Simulation summary

Within DFT (r2SCAN), rhombohedral Ta₄Cr in R-3m is found to have a density of 15.40 g/cm³, a mean distance to the nearest neighbour of 2.719 Å, a lattice constant a of 4.556 Å, a lattice constant c of 13.96 Å and a mean distance from the Cr site to its 8 nearest neighbours of 2.746 Å.

hexagonal CaPtBi₂ in P-6m2 was studied in DFT-PBEsol, where its density equals 9.708 g/cm³, its mean distance to the nearest neighbour equals 2.943 Å, its mean distance from Ca to its 6 nearest neighbours equals 3.297 Å and its mean distance from Pt to its 6 nearest neighbours equals 2.824 Å.

Within hybrid DFT (HSE06), rhombohedral Cd₃SnS₃Te in R3m is found to have a density of 4.937 g/cm³, a mean distance to the nearest neighbour of 2.625 Å, a lattice constant a of 8.968 Å, a lattice constant c of 9.846 Å and a mean distance from the Sn site to its 4 nearest neighbours of 2.822 Å.

Within DFT (r2SCAN), SrNiGe in P4/nmm is found to have a density of 5.535 g/cm³, a mean distance to the nearest neighbour of 2.653 Å, a lattice constant a of 4.250 Å, a lattice constant c of 7.274 Å and a mean distance from the Sr site to its 10 nearest neighbours of 3.258 Å.

Within DFT (r2SCAN), Ti6AlInN2 in Fm-3m is found to have a density of 5.316 g/cm³, a mean distance to the nearest neighbour of 2.246 Å, a lattice constant a of 8.297 Å, a mean distance from In to its 12 nearest neighbours of 2.933 Å and a mean distance from Al to its 12 nearest neighbours of 2.933 Å.

Within DFT (r2SCAN), orthorhombic In₃AlN₂Sb₂ in Pmm2 is found to have a density of 5.980 g/cm³, a mean distance to the nearest neighbour of 2.342 Å, a lattice constant a of 3.622 Å, a lattice constant b of 4.199 Å, a lattice constant c of 11.74 Å and a mean distance from the N site to its 4 nearest neighbours of 2.196 Å.

Within DFT (r2SCAN), In2Ga2Al3Sb7 in R3m is found to have a density of 5.002 g/cm³, a mean distance to the nearest neighbour of 2.686 Å, a lattice constant a of 4.435 Å, a lattice constant c of 76.16 Å and a mean distance from the Sb site to its 4 nearest neighbours of 2.718 Å.

monoclinic PbSiS₂Se₂ in C2 was studied in DFT (r2SCAN), where its density equals 4.429 g/cm³, its mean distance to the nearest neighbour equals 2.243 Å, its lattice constant a equals 8.347 Å, its lattice constant b equals 9.698 Å, its lattice constant c equals 5.836 Å and its β of the conventional cell equals 133.5 °.

monoclinic lithium azide (LiN₃) in C2/m was studied in DFT-PBEsol, where its density equals 1.911 g/cm³, its mean distance to the nearest neighbour equals 1.431 Å and its mean distance from Li to its 6 nearest neighbours equals 2.230 Å. In experiments on LiN3 (C2/m), the density is 1.83 g/cm³ (298 K).

rhombohedral Ba₂LaNbO₆ in R-3 was studied in DFT (r2SCAN), where its density equals 6.176 g/cm³, its mean distance to the nearest neighbour equals 2.185 Å, its lattice constant a equals 6.159 Å, its lattice constant c equals 14.79 Å and its mean distance from the Nb site to its 6 nearest neighbours equals 2.005 Å.

Within DFT (r2SCAN), Rh3Cu2In in P4/mmm is found to have a density of 10.89 g/cm³, a mean distance to the nearest neighbour of 2.602 Å, a lattice constant a of 3.067 Å, a lattice constant c of 8.920 Å and a mean distance from the Cu site to its 14 nearest neighbours of 2.766 Å.

BiScS3 in P21/m was studied in DFT (r2SCAN), where its density equals 4.499 g/cm³, its mean distance to the nearest neighbour equals 2.600 Å, its lattice constant a equals 6.456 Å, its lattice constant b equals 3.825 Å, its lattice constant c equals 10.55 Å and its mean distance from the Sc site to its 6 nearest neighbours equals 2.596 Å.

body-centered cubic sulfur hexafluoride (under 4 GPa) was studied in HSE06+D3, where its density equals 2.986 g/cm³, its mean distance to the nearest neighbour equals 1.556 Å, its shortest distance from S to its first shell of neighbours equals 1.556 Å and its longest distance from S to its first shell of neighbours equals 1.556 Å. When SF6 (phase not stated) at ambient pressure is measured, the density is 2.51 g/cm³ (solid).

orthorhombic Ge₃Si₇ in Imm2 was studied in DFT (r2SCAN), where its density equals 3.299 g/cm³, its mean distance to the nearest neighbour equals 2.376 Å, its lattice constant a equals 3.893 Å, its lattice constant b equals 3.895 Å, its lattice constant c equals 27.52 Å and its mean distance from the Ge site to its 4 nearest neighbours equals 2.406 Å.

RuS2 in Pnnm was studied in hybrid DFT (HSE06), where its density equals 6.084 g/cm³, its mean distance to the nearest neighbour equals 2.211 Å, its lattice constant a equals 4.500 Å, its lattice constant b equals 5.607 Å, its lattice constant c equals 3.574 Å and its mean distance from the S site to its 4 nearest neighbours equals 2.295 Å. Experiment gives RuS2 (pyrite, Pa-3) a density of 6.23 g/cm³.

hexagonal Ti₆RuTe₂ in P-62m was studied in DFT (r2SCAN), where its density equals 6.667 g/cm³, its mean distance to the nearest neighbour equals 2.680 Å, its lattice constant a equals 7.346 Å, its lattice constant c equals 3.429 Å and its mean distance from the Ru site to its 6 nearest neighbours equals 2.506 Å.

orthorhombic MgZn₂Te₃ in Imm2 was studied in hybrid DFT (HSE06), where its density equals 4.871 g/cm³, its mean distance to the nearest neighbour equals 2.682 Å, its lattice constant a equals 4.408 Å, its lattice constant b equals 13.27 Å, its lattice constant c equals 6.271 Å and its mean distance from the Mg site to its 4 nearest neighbours equals 2.786 Å.

Within DFT (r2SCAN), tetragonal Cs₂Mg₂PAs in P4mm is found to have a density of 3.858 g/cm³, a mean distance to the nearest neighbour of 2.991 Å, a lattice constant a of 4.573 Å, a lattice constant c of 8.652 Å and a mean distance from the Cs site to its 13 nearest neighbours of 3.879 Å.

Within DFT (r2SCAN), tetragonal CaZnGeH in P4/nmm is found to have a density of 4.554 g/cm³, a mean distance to the nearest neighbour of 2.427 Å, a lattice constant a of 4.031 Å, a lattice constant c of 8.037 Å and a mean distance from the Zn site to its 4 nearest neighbours of 2.549 Å.

monoclinic Sc₂GaZr₃N₆ in C2/m was studied in DFT (r2SCAN), where its density equals 6.216 g/cm³, its mean distance to the nearest neighbour equals 2.221 Å, its lattice constant a equals 10.10 Å, its lattice constant b equals 4.526 Å, its lattice constant c equals 6.370 Å and its β of the conventional cell equals 108.3 °.

rhombohedral Sn₂SeS₃ in R-3m was studied in hybrid DFT (HSE06), where its density equals 4.667 g/cm³, its mean distance to the nearest neighbour equals 2.592 Å, its lattice constant a equals 7.518 Å, its lattice constant c equals 18.00 Å, its mean distance from S to its 3 nearest neighbours equals 2.574 Å and its mean distance from Se to its 3 nearest neighbours equals 2.688 Å.

MgCdZnSe3 in P63mc was studied in DFT (r2SCAN), where its density equals 4.685 g/cm³, its mean distance to the nearest neighbour equals 2.528 Å, its lattice constant a equals 4.178 Å, its lattice constant c equals 20.59 Å and its mean distance from the Se site to its 4 nearest neighbours equals 2.565 Å.

Within r²SCAN+D3(BJ), monoclinic Al₂Ga₂TeSSe₄ in Pm is found to have a density of 4.768 g/cm³, a mean distance to the nearest neighbour of 2.422 Å, a lattice constant a of 6.518 Å, a lattice constant b of 3.779 Å, a lattice constant c of 9.715 Å and a β of the conventional cell of 103.2 °.

Within DFT (r2SCAN), monoclinic PbCd₃Se₂S₂ in C2 is found to have a density of 5.509 g/cm³, a mean distance to the nearest neighbour of 2.610 Å, a lattice constant a of 13.49 Å, a lattice constant b of 5.874 Å, a lattice constant c of 6.300 Å and a β of the conventional cell of 112.2 °.

triclinic Mg₄Hg₂TeS₅ in P1 was studied in hybrid DFT (HSE06), where its density equals 4.312 g/cm³, its mean distance to the nearest neighbour equals 2.492 Å, its lattice constant a equals 7.169 Å, its lattice constant b equals 7.176 Å, its lattice constant c equals 7.195 Å and its mean distance from Te to its 4 nearest neighbours equals 2.744 Å.

tetragonal ScW in P4/nmm was studied in DFT (r2SCAN), where its density equals 9.601 g/cm³, its mean distance to the nearest neighbour equals 2.784 Å, its lattice constant a equals 3.233 Å, its lattice constant c equals 7.571 Å and its mean distance from the Sc site to its 14 nearest neighbours equals 3.288 Å.

cubic Hg₇Sn in Fm-3m was studied in DFT (r2SCAN), where its density equals 12.33 g/cm³, its mean distance to the nearest neighbour equals 3.310 Å, its lattice constant a equals 9.361 Å and its mean distance from the Hg site to its 12 nearest neighbours equals 3.310 Å.

hexagonal CdHOBr in P6₃mc was studied in DFT (r2SCAN), where its density equals 5.288 g/cm³, its mean distance to the nearest neighbour equals 1.763 Å, its lattice constant a equals 3.767 Å, its lattice constant c equals 10.70 Å and its mean distance from the Cd site to its 3 nearest neighbours equals 2.303 Å.

SnSiSe3 in P21/c was studied in r²SCAN+rVV10, where its density equals 4.625 g/cm³, its mean distance to the nearest neighbour equals 2.363 Å, its lattice constant a equals 7.491 Å, its lattice constant b equals 10.91 Å, its lattice constant c equals 7.008 Å and its β of the conventional cell equals 105.8 °.

monoclinic CsNaIn₂Br₄ in P2/m was studied in DFT (r2SCAN), where its density equals 3.882 g/cm³, its mean distance to the nearest neighbour equals 3.225 Å, its lattice constant a equals 8.165 Å, its lattice constant b equals 4.735 Å, its lattice constant c equals 8.293 Å and its β of the conventional cell equals 109.8 °.

tetragonal RbCsTe in P4/nmm was studied in hybrid DFT (HSE06), where its density equals 3.702 g/cm³, its mean distance to the nearest neighbour equals 3.637 Å, its lattice constant a equals 5.654 Å, its lattice constant c equals 9.707 Å and its mean distance from the Cs site to its 4 nearest neighbours equals 3.761 Å.

Within hybrid DFT (HSE06), SnZnSe2 in Cm is found to have a density of 4.968 g/cm³, a mean distance to the nearest neighbour of 2.525 Å, a lattice constant a of 13.34 Å, a lattice constant b of 4.068 Å, a lattice constant c of 8.897 Å and a β of the conventional cell of 108.8 °.